Computed values

We ran rev-vdW-DF2 on interstitially dissolved Si in the subsurface region of Al3Sc(111) terminated by Al and Sc (1.1 Si atoms/nm², most stable site up to 2.15 Å deep) (remark: metastable, as a structure with a displaced host atom lies lower) and found that its maximal displacement magnitude among host atoms is 1.04 Å and its host strain energy E_strain is 1.75 eV. We ran HISS on a near-interface O vacancy with 2 incorporated F atoms in an amorphous Al2O3/bixbyite In2O3(001) stack (1.2 Å into the amorphous Al2O3 from interface 1) (remark: one site in one model; shallow levels aren't counted) and found that its lowest-energy charge state throughout the gap of In2O3 (bixbyite) is 0.00 e. When an O atom (neighbours Ga at 1.81 Å (which has 4 O), Ga at 1.85 Å (4 O), Ga at 2.01 Å (4 O); 2.73 Å from the defect) at an O vacancy (charge +1; the missing O was bonded to 3 Ga; nearest metals Ga at 1.7 Å, Ga at 1.9 Å, Ga at 2.5 Å, Ga at 3.0 Å and Ga at 3.5 Å) in am-Ga2O3 is calculated with LAK on r2SCAN geometries (remark: not checked against measurements; a learned potential made the glass; this form is never the stable one in HSE06), the A_iso(¹⁷O) is -41.5 MHz, the smallest-magnitude principal component of the oxygen-17 hyperfine interaction is -30.6 MHz, the intermediate-magnitude ¹⁷O A-tensor principal component is -31.1 MHz and the ¹⁷O hyperfine principal value (largest in magnitude) is -62.9 MHz. We ran r2SCAN+rVV10//rev-vdW-DF2 on Ir(PF3) on the mixed aluminum/iridium-terminated IrAl (110) surface (remark: the same calculation in rev-vdW-DF2 missed its lab check) and found that its E_f (vs. Ir(s), HF(g), PH3(g), H2(g)) is -2.01 eV. We ran DFT (PBEsol) on the band of the rock of GeH3 bonded to Si (mixed with the motion of the slab's own bonds; 2 modes per cell) at the reacting site before the step GeH3* → GeH* + H2(g) (at two bonded surface atoms (Si-GeH3 and Si-H)) on otherwise H-passivated (110) surface of Si (1.3 nm² cell) (remark: not checked against measurements; rough, from few k-points) and found that its I_IR per cell (in-plane, x + y) is 2.4 km/mol. We ran r2SCAN+rVV10 on a free-standing (112) slab of tetragonal (P42/nmc) HfO2 with 8 cation layers (indexed on a 3.6 × 3.6 × 5.2 Å cell, in-plane lattice relaxed, with areas as cut, bare) (remark: not checked against measurements; the film left that phase as it relaxed, and what it became depends on the search) and found that its mean bond length in cation plane 1 from each surface, averaged over both sides is 2.106 Å, its mean bond length in cation plane 2 from each surface, averaged over both sides is 2.120 Å, its mean bond length in cation plane 3 from each surface, averaged over both sides is 2.134 Å and its mean bond length in cation plane 4 from each surface, averaged over both sides is 2.124 Å. When the gas-phase reaction ZrF4(thf) → ZrF4 + THF (thf: tetrahydrofuran) is calculated with a collision-limit estimate on ωB97M-V//PBE0-D3(BJ) (remark: not checked against measurements), the upper-bound log10 k(p→∞) at 200 °C, with k in s⁻¹ is 6.9, the upper-bound log10 k(p→∞) at 300 °C, with k in s⁻¹ is 8.7 and the upper-bound log10 k(p→∞) at 400 °C, with k in s⁻¹ is 10.0. When gaseous MeCN (name: acetonitrile) is calculated with PBE0-D3(BJ)//ωB97X-D3(BJ), the IE_v is 12.22 eV and the AIE is 11.78 eV. When a single Au adatom on suspended single-layer 1H-MoS2 containing one S vacancy in its upper face, at 6% biaxial tension (at the transition state for passing through) is calculated with r2SCAN+rVV10 (remark: the highest hop lies on one face, not in the crossing), the Δz from the sheet mid-plane (positive upward) is -2.91 Å, the q_Bader(Au) is 0.10 e, the Hirshfeld magnetic moment of Au is 0.31 μB, the total magnetization is 3 μB, the nearest-neighbour Au–S distance is 2.38 Å and the nearest-neighbour Au–Mo distance is 2.83 Å. We ran RPBE on the clean RuO2(110) surface with an adsorbed Co_6 cluster (unreacted with the surface) (remark: the same calculation in r2SCAN+rVV10 missed its lab check; the slab's magnetism may be an artefact) and found that its energy of the heaped or upright form less the flat-lying form is -0.08 eV. We ran HSE06 hybrid DFT on a Gd dopant on a Ge site in GeSi3 in No. 115 (an ordered alloy) (remark: may be too deep; this method missed its lab check; 4f levels left out) and found that its acceptor level (0/-) above E_v is 0.43 eV and its acceptor level (0/-) below E_c is 0.50 eV. We ran harmonic transition-state theory on rev-vdW-DF2 on Ru(CH3C(O)CHC(CH2)O)(acac)(ads) → Ru(acac)(ads) + CH3C(O)CHC(CH2)O(ads) on Ru(10-15) (acac: acetylacetonate) (remark: this method missed its lab check on barriers) and found that its log10 k_fwd (s⁻¹) at 200 °C is 2.8, its log10 k_fwd (s⁻¹) at 300 °C is 4.7, its log10 k_fwd (s⁻¹) at 400 °C is 6.1 and its log10 of the reverse rate constant in s⁻¹ at 300 °C, per site at unit coverages is 2.8.